formula	space group	system	functional	result
MgP₂	Pna2₁	gap: HSE06, wavelength: 589, thickness: 500	r2SCAN with independent particles and HSE06's gap, at 589 nm	refractive index at 589 nm, if that lies below the direct gap 2.88; birefringence at 589 nm, if that lies below the direct gap 0.297
SrCaYBiO₆	P-1	gap: own, wavelength: 589, thickness: 500	r2SCAN with independent particles and r2SCAN's gap, at 589 nm	refractive index at 589 nm, if that lies below the direct gap 2.17; birefringence at 589 nm, if that lies below the direct gap 0.025
brownmillerite Sr2In2O5	Ima2	-	an independent-particle absorption spectrum (r2SCAN, shifted to HSE06's gap)	refractive index at 589 nm, if that lies below the direct gap 1.96; calculated height of the onset of absorption above the band gap 1.08 eV; birefringence at 589 nm 0.041; refractive index at 589 nm 1.964
ZnTe	F-43m	gap: G0W0, wavelength: 589, thickness: 100	r2SCAN with independent particles and G0W0's gap, at 589 nm	refractive index at 589 nm, if that lies below the direct gap 2.87; birefringence at 589 nm, if that lies below the direct gap 0.000
NaZn(OH)₃	P4₂bc	gap: HSE06, wavelength: 589, thickness: 500	r2SCAN+rVV10 with independent particles and HSE06's gap, at 589 nm	refractive index at 589 nm, if that lies below the direct gap 1.60; birefringence at 589 nm, if that lies below the direct gap 0.016
MnTiO₃-I	-	gap: HSE06, wavelength: 589, thickness: 500	r2SCAN+U with independent particles and HSE06's gap, at 589 nm	refractive index at 589 nm, if that lies below the direct gap 2.35; birefringence at 589 nm, if that lies below the direct gap 0.125
RbPbIO6	P6322	gap: own, wavelength: 589, thickness: 500	r2SCAN with independent particles and r2SCANh's gap, at 589 nm	refractive index at 589 nm, if that lies below the direct gap 1.86; birefringence at 589 nm, if that lies below the direct gap 0.122
Sr₂Ti₃O₈	C2/m	gap: HSE06, wavelength: 589, thickness: 500	r2SCAN with independent particles and HSE06's gap, at 589 nm	refractive index at 589 nm, if that lies below the direct gap 2.09; birefringence at 589 nm, if that lies below the direct gap 0.139
Ba₂In₂O₅	Ima2	gap: G0W0, wavelength: 589, thickness: 500	r2SCAN with independent particles and G0W0's gap, at 589 nm	refractive index at 589 nm, if that lies below the direct gap 2.01; birefringence at 589 nm, if that lies below the direct gap 0.086
Rb₂Ti₄O₉	C2/m	gap: own, wavelength: 589, thickness: 500	r2SCAN with independent particles and r2SCANh's gap, at 589 nm	refractive index at 589 nm, if that lies below the direct gap 2.09; birefringence at 589 nm, if that lies below the direct gap 0.097
Ba2Fe2As4O11	I4/mcm	gap: HSE06, wavelength: 589, thickness: 500	r2SCAN+U with independent particles and HSE06's gap, at 589 nm	refractive index at 589 nm, if that lies below the direct gap 2.00; birefringence at 589 nm, if that lies below the direct gap 0.016
MnPtTeO₆	P-31c	gap: HSE06, wavelength: 589, thickness: 200	r2SCAN+U with independent particles and HSE06's gap, at 589 nm	refractive index at 589 nm, if that lies below the direct gap 2.34; birefringence at 589 nm, if that lies below the direct gap 0.241